Calculated properties

SiH₂Cl₂* dissociating into SiH₂Cl* and Cl* on Ni/Si-terminated NiSi (111) precovered with 1.9 1-dimethylamino-2-propoxide per square nanometre, 1.54 nm² cell, dmap: 1-dimethylamino-2-propoxide | RPBE//rev-vdW-DF2 (remark: not checked against measurements; an adsorbed state may be short-lived; only a state on top of the layer, and a chemisorbed one may have been missed; the layer has a lower arrangement that the search missed) | reaction energy E_rxn, non-interacting separate adsorbates: -0.67 eV
CH₃CH₂OH* → CH₃CHOH* + H* on Ir(111) already carrying 2.9 × 10¹⁴ CH₂CHCH₂/cm², periodic surface cell of 1.03 square nanometres | rev-vdW-DF2 (remark: not checked against measurements) | reaction energy E_rxn, non-interacting separate adsorbates: -0.24 eV
SiI₂-elimination step cyclo[C(CH₃)(SiI₂)CHCHCHCH]* → (MeCp)* + SiI₂* on an Si-terminated ZrSi₂(021) slab (cell axes ordered c < a < b) | optB88-vdW//rev-vdW-DF2 (remark: not checked against measurements) | reaction energy E_rxn, non-interacting separate adsorbates: -0.75 eV
dissociation of adsorbed N₂H₄ into NH₂NH* and H* on Ru(0001) bearing 1.3 2,3-dimethyl-1,3-butadiene per nm², 1.59 nm² cell, dmbd: 2,3-dimethylbutadiene | optB88-vdW//rev-vdW-DF2 (remark: not checked against measurements) | reaction energy E_rxn, non-interacting separate adsorbates: -0.55 eV
Al–F bond cleavage (Al(N(CH₃)₂)3F* → Al(N(CH₃)₂)3* + F*) on the Al/Ru termination of RuAl(110) | rev-vdW-DF2 (remark: this method puts whole depositions too far uphill) | reaction energy E_rxn, non-interacting separate adsorbates: 0.37 eV
HCHO(a) → CH₂(a) + O(a) on Rh(111) precovered with 1.3 hexafluoroacetylacetonato ligands/nm², 1.57 nm² cell, hfac: hexafluoroacetylacetonate | r²SCAN+rVV10//rev-vdW-DF2 (remark: not checked against measurements; the slab's lower magnetic state isn't used) | reaction energy E_rxn, non-interacting separate adsorbates: -0.30 eV
Hf₂Si₂O₅N₂ glass, reaction Si-O + HCl → Si-Cl + H-O of one molecule with one Si-O bond, 3 typical bonds, averaged | r²SCAN on r²SCAN+rVV10 geometries (remark: the same calculation in r2SCAN+rVV10 missed its lab check on reaction energies; a learned potential made the glass; the search is unsure in glasses with a metal; many such bonds gave no path; at some sites the attacked bond doesn't fully break) | reaction energy ΔE referenced to the isolated molecule and the bare glass, negative if favorable: 2.47 eV
reaction CoO(EtCp)* → Co(EtCp)* + O* on Co(0001) | r²SCAN+rVV10//rev-vdW-DF2 (remark: this method puts whole depositions too far uphill) | reaction energy E_rxn, non-interacting separate adsorbates: 0.12 eV
the reaction Co(iPr-amd)* + H* → Co* + HiPr-amd* on Co/Si-terminated CoSi2(110), HiPr-amd: N,N'-diisopropylacetamidine, iPr-amd: N,N'-diisopropylacetamidinate | optB88-vdW//rev-vdW-DF2 (remark: this method puts whole depositions too far uphill) | reaction energy E_rxn, non-interacting separate adsorbates: -0.26 eV
bare InAs(110) surface, etch step (*AsH)(*Cl)InCl2 → the surface without it + InCl3(g) (InCl3 leaving; once the site has reacted with 3 HCl), in-plane supercell area: 1.57 nm2 | RPBE//r²SCAN+rVV10 (remark: not checked against measurements) | ΔEr for forming the separated products: 0.65 eV | ΔE_des of the gaseous product: 0.65 eV
x = 1.5 composition of a-SiOₓ modeled by Si₄₄O₆₆, reaction Si-O + NH3 → Si-NH2 + H-O of one molecule with one Si-O bond, for one 1.64 Å bond between the attacked Si (bound to 3 O, 1 Si) and the leaving O (bound to 2 Si, bond angle 141°), selected for a low-energy transition state | rev-vdW-DF2 on r²SCAN+rVV10 geometries (remark: the same calculation in r2SCAN+rVV10 missed its lab check on reaction energies; the glass is a bond-switching model) | reaction energy ΔE referenced to the isolated molecule and the bare glass, negative if favorable: 0.37 eV
CH₃OH* → CH₂OH* + H* on Si-terminated HfSi(210) (b < c < a) | rev-vdW-DF2 (remark: not checked against measurements) | reaction energy E_rxn, non-interacting separate adsorbates: 0.71 eV
F/NH-terminated β-Si₃N₄(0001) (6.0 F/nm², 6.0 NH/nm²), etch step (*N)2SiF2 + COF2(g) → (*N)SiF3 + *N(COF) (COF2 breaking the Si-N back bond; once the site has reacted with 1 HF; the site also has a dative bond to *NH2), lateral cell size: 1.50 nm² | rev-vdW-DF2//r²SCAN+rVV10 (remark: not checked against measurements; other bonds change too) | ΔE_rxn (separated reactants → product, best site found): -0.26 eV
surface reaction HCOO_ads → CO₂_ads + H_ads on single-crystal Pt(111) | optB88-vdW//rev-vdW-DF2 (remark: not checked against measurements) | reaction energy E_rxn, non-interacting separate adsorbates: -0.33 eV
the reaction NH3* → NH2* + H* on Al/Co-terminated CoAl(110) precovered with 3.3 I per nm², 0.91 nm² cell | optB88-vdW//rev-vdW-DF2 (remark: not checked against measurements) | reaction energy E_rxn, non-interacting separate adsorbates: -0.50 eV
Ge(100)-(2×1):H with one H on each dimer atom, etch step (*Ge)2GeF2 + F(g) → (*Ge)GeF3 + *Ge• (F• breaking the Ge-Ge back bond; once the site has reacted with 1 HF), in-plane supercell area: 1.28 nm2 | HSE06-D3(BJ)//r²SCAN+rVV10 with a ωB97M-V cluster correction (remark: not checked against measurements; its electronic state is in doubt) | reaction energy from the separated reactants to the product: -3.07 eV
the reaction AlH(iPr-amd)* → AlH* + iPr-amd* on Al/Cu-terminated η2-CuAl(001) (axes b < c < a), iPr-amd: N,N'-diisopropylacetamidinate | rev-vdW-DF2 (remark: this method puts whole depositions too far uphill) | reaction energy E_rxn, non-interacting separate adsorbates: 0.08 eV
bixbyite Y₂O₃(111) with a bridging hydroxyl coverage of 3.1 OH/nm², reaction O-H* + WF6 → O-WF5* + HF (first ligand exchange), 1.94 nm² simulation cell | ωB97M-V//r²SCAN+rVV10 (remark: not checked against measurements; other bonds change too) | energy of the separated products relative to the separated reactants: -2.36 eV | energy of reaction from isolated reactants to adsorbed products, before any product desorbs: -3.28 eV | energy of desorption of the gaseous product: 0.92 eV
reaction SiH₄* → SiH₃* + H* on Si-terminated PtSi(011) (axes b < a < c) precovered with 15.8 Si per nm², periodic surface cell of 1.58 square nanometres | optB88-vdW//rev-vdW-DF2 (remark: not checked against measurements; the surface itself rearranges; the layer rearranges into a lower form than its reference; an adsorbed state may be short-lived; the search may have missed a lower arrangement of the layer) | reaction energy E_rxn, non-interacting separate adsorbates: -1.48 eV
Cl loss from SiCl₂* to give SiCl* and Cl* on the Si-terminated (110) facet of Mo₃Si already carrying 8.9 C adatoms per nm², periodic surface cell of 1.35 square nanometres | rev-vdW-DF2 (remark: not checked against measurements; the surface itself rearranges; an adsorbed state may be short-lived; the layer rearranges into a higher form than its reference, and a lower one may exist; may include a further rebuilding of the surface) | reaction energy E_rxn, non-interacting separate adsorbates: -0.13 eV
Si₀.₅Ge₀.₅(100) 2×1 with a single H bonded to each dimer atom, etch step H(g) → H (on its neighbour Si), with the surface's Ge-Si parted (the first reaction of H• near the Ge-Si back bond of (*Si)2GeH2; once the site has reacted with 1 H2), near the site: one Si atom starts bonded to Si at 2.36, Ge at 2.38, Ge at 2.39, Ge at 2.40 Å, 1.22 nm² cell | RPBE//r²SCAN+rVV10 (remark: not checked against measurements; one random arrangement of the alloy) | reaction energy from the separated reactants to the product: -0.96 eV
reaction C2H2* → 2 CH* on Ru/Si-terminated CsCl-type RuSi(110) precovered with 14.4 Si per nm², periodic surface cell of 0.97 square nanometres | rev-vdW-DF2 (remark: not checked against measurements; the surface itself rearranges; an adsorbed state may be short-lived) | reaction energy E_rxn, non-interacting separate adsorbates: -1.06 eV
the reaction NiCl2* → NiCl* + Cl* on Al/Ni-terminated NiAl(110) precovered with 12.8 Al per nm², 0.94 nm² cell | optB88-vdW//rev-vdW-DF2 (remark: this method puts whole depositions too far uphill; it may split as it lands; the surface itself rearranges) | reaction energy E_rxn, non-interacting separate adsorbates: 0.08 eV
fluorinated monoclinic HfO2(-111), with 18.3 F per nm², ligand transfer F* + AlCl3 → Cl* + AlFCl2, which hands Cl to a top Hf atom (originally bonded to 5 F and 3 O), 1.31 nm² cell | ωB97M-V//r²SCAN+rVV10 (remark: not checked against measurements; other bonds change too; the starting site has a lower form; the surface is metastable, as it has a lower form) | E(separated products) − E(most strongly bound state found): 2.01 eV